{"compound": "LaTaC2", "space_group": "R-3m", "method": "PET-OMat-S (machine-learned potential)", "volume [Å³ per atom]": 15}
{"compound": "Pd2Tl3", "space_group": "P-3m1", "method": "rVV10", "energy of formation [eV per atom]": -0.1}
{"compound": "TiSn3S6Te2", "space_group": "P3m1", "system": "ε_[11-20] = -3%, uniaxial", "method": "r²SCAN+D3(BJ)", "lattice constant a [Å]": 3.690, "lattice constant c [Å]": 24.81, "density [g/cm³]": 4.933, "mean distance to the nearest neighbour [Å]": 2.577, "shortest distance from Te to its first shell of neighbours [Å]": 2.796, "longest distance from Te to its first shell of neighbours [Å]": 2.890}
{"compound": "Cu2CdPbS2Se2", "space_group": "C2", "method": "GGA-PBEsol", "lowest optical phonon at the zone centre (negative if imaginary) [cm⁻¹]": 52.25}